* W/Ag(100), single adatom at a close-packed step: r2SCAN+rVV10 (remark: the adatom is metastable, as it's lower once it enters or rearranges the surface) distance to the nearest Ag atom (at the step's foot) 2.77 Å, Bader charge (at the step's foot) 0.32 e, magnitude of its Hirshfeld spin moment (at the step's foot) 3.85 μB